Computed values

| compound | case | method | remark | result |
|---|---|---|---|---|
| germanium (100)-(2×1) surface with one OH group and one hydrogen atom per dimer and the groups lined up on one side of the row | band of the skeletal bend at Hf bonded to three N and O (mixed with the torsion of CH3 bonded to N; skeletal bend at N bonded to two C and Hf; one mode per cell) at the reacting site after the step O-H* + Hf(NMe2)4 → O-Hf(NMe2)3* + HNMe2, 1.3 nm² cell | PBEsol | not checked against measurements; the product may have lower forms | infrared intensity (per cell, field normal to the surface) 11 km/mol |
| a-TiO2 with an OH site density of 4.1 sites/nm² | reaction Ru(PhEt)(Et-chd) → Ru(PhEt)* + Et-chd (Ru(PhEt)(Et-chd) = (1-ethyl-1,4-cyclohexadiene)(ethylbenzene)ruthenium), 1.46 nm² cell, gas at 10 Pa | transition-state theory on HSE06-D3(BJ)//r²SCAN+rVV10 | r2SCAN+rVV10 missed its lab check on sticking probabilities; a higher saddle may lie on the way; a lower path may exist; an upper limit; crowded by its periodic images; its electronic state is in doubt; may be too low, as electrons probably enter the slab's coarsely sampled conduction band; one patch of a glass that a learned potential made | log10 of the net rate per site in s⁻¹, ignoring competing reactions (150 °C) -5.5; log10 of the net rate per site in s⁻¹, ignoring competing reactions (250 °C) -2.1; log10 of the net rate per site in s⁻¹, ignoring competing reactions (350 °C) -1.5; log10 of the net rate per site in s⁻¹, ignoring competing reactions (450 °C) -1.5 |
| substrate-free HfO2 film 8 cation layers thick, cut parallel to the (110) plane of the monoclinic P21/c crystal | with 3 HCl taken up on each face per 38 Å² cell | r²SCAN+rVV10 | not checked against measurements; some molecules are loosely bound and turn easily; sensitive to the arrangement of H | spacing between cation layers 7 and 8 (counted from the face with the higher vacuum level) 1.551 Å |
| β-Si3N4(0001) surface with 6.0 NH2/nm² and 6.0 NH/nm² | reaction N-GaEt2* + NH3 → N-GaEt(NH2)* + C2H6 (co-reactant's ligand exchange; following N-H* + GaEt3 → N-GaEt2* + C2H6; the grafted Ga is bonded to one N and one NH2 of the surface), 1.50 nm² cell | RPBE//r²SCAN+rVV10 | not checked against measurements | adsorption energy before reaction (negative if bound) -0.10 eV; reaction energy (from the separated reactants to the separated products) -0.90 eV; reaction energy (from the separated reactants to the separated products, at the best site found) -1.00 eV; reaction energy (from the separated reactants to the adsorbed products, before desorption) -0.75 eV; desorption energy of the gaseous product -0.14 eV |